Relaxed structures from a DFT study of the aqueous cleavage of the Mo-O bond of MoO2(OH)-OMoO2OH (a cluster model of MoO3) by F⁻; no further explicit waters

They can include metastable forms and fragments. Learned potentials proposed many of the starting structures.

The reactants' complex (1 F, 2 H, 2 Mo and 7 O atoms, charge -1, singlet), relaxed in B3LYP-D4 in a continuum of water:
12
pbc="F F F"
O 1.353 -3.01 0.983
Mo 0.533 -1.766 0.16
O 0.49 -2.148 -1.5
O -1.198 -1.652 0.844
O 1.417 -0.144 0.388
Mo 0.994 1.69 -0.002
O 2.18 2.385 -1.039
O 0.943 2.585 1.469
O -0.58 1.739 -0.792
F -2.553 0.379 -0.366
H -1.82 -1.032 0.388
H -1.758 0.973 -0.536

The products' complex (1 F, 2 H, 2 Mo and 7 O atoms, charge -1, singlet), relaxed in B3LYP-D4 in a continuum of water:
12
pbc="F F F"
O -0.97 -0.751 -1.797
Mo 0.77 -0.088 -1.838
O 1.353 -0.107 -3.44
O 0.793 1.658 -1.188
O 1.761 -1.065 -0.85
Mo -0.619 -0.073 2.024
O 0.051 1.38 1.346
O -1.722 0.359 3.269
O -1.483 -0.95 0.798
F 0.772 -1.141 2.742
H 0.578 1.693 -0.208
H -1.284 -0.914 -0.857

An intermediate (1 F, 2 H, 2 Mo and 7 O atoms, charge -1, singlet), relaxed in B3LYP-D4 in a continuum of water:
12
pbc="F F F"
O -1.85 1.967 1.792
Mo -0.553 1.888 0.649
O 0.945 1.564 1.483
O -0.441 3.394 -0.197
O -0.82 0.446 -0.594
Mo -0.565 -1.39 -0.769
O -1.87 -1.786 -1.786
O -0.919 -2.165 0.695
O 1.541 -0.86 0.2
F 0.767 -2.3 -1.781
H 2.25 -0.711 -0.447
H 1.514 -0.046 0.755
